HSE06 predicts that omega-titanium (+1% uniaxial strain along [0001]) has a mean Fermi velocity of 2.341 10⁵ m/s, an energy relative to the unstrained cell of 1.647 meV/atom and a uniaxial stress, positive in tension of 2.942 GPa.

AM05 gives CrPt₃ [P6₃/mmc] (spins up-up-down-down) a magnetic moment of 0.00 μB per atom. As measured, CrPt3 (Cu3Au type, Pm-3m) has a saturation moment per atom of 0.545 μB (0 K, ordered state).

r2SCAN predicts that yttrium ruthenate [Fd3̄m] (-3% biaxial strain in the (001) plane) has a volume of 11.5 Å³ per atom.

vdW-DF3-opt2 gives MgTaRu2 [Fm-3m] a formation energy of -0.32 eV per atom.

HSE06+BSE gives Na2SnF6 [P-31m] a binding energy of the lowest direct exciton of 2.910 eV, an energy of the lowest bright exciton of 5.240 eV and a refractive index at 589 nm with excitons of 1.469.

PBEsol predicts that MgAu₂Ga [P6₃/mmc] has a density of states within about 0.2 eV of the Fermi level of 0.219 states/eV per atom.

MS2 gives L21 CrCo₂Ge (-1.5% biaxial strain in the (110) plane) a volume of 11.3 Å³ per atom.

rev-vdW-DF2 predicts that YInCl₆ [C2] has a median energy of the optical transitions of 8.172 eV.

HSE06 gives Na₂SrCdSb₂ [P4̄m2] a formation energy of -0.57 eV per atom.

HSE06 gives Li₂CdGeS₃Se [Cm] a formation energy of -0.94 eV per atom.

GLLB-SC predicts that Na₂AgTlF₆ [R3] (at 5 GPa) has an electron effective mass of 0.72 electron masses.

MACE-MPA-0 (machine-learned potential) gives Cr6GaGe [Pm-3] a shear modulus (Hill average) of 129.0 GPa, a Young's modulus (Hill average) of 320.6 GPa, an elastic constant C11 of 407.5 GPa, an elastic constant C12 of 108.0 GPa, an elastic constant C44 of 116.8 GPa and a Poisson's ratio (Hill average) of 0.243.

LDA predicts that CoPtO4 [I41md] (spins ferromagnetic) has a magnetic moment of 0.27 μB per atom.

PET-OMat-S (machine-learned potential) gives Nb6IrCo [I4/mmm] a lowest optical phonon at the zone centre (negative if imaginary) of 60.70 cm⁻¹.

SevenNet-l3i5 (machine-learned potential) predicts that Pt₇Co [I4/mmm] (remark: not the ground state) has a formation energy of -0.04 eV per atom.

BEEF-vdW predicts that Ni₂RuAl₄ [R3m] has a density of states within about 0.2 eV of the Fermi level of 0.720 states/eV per atom.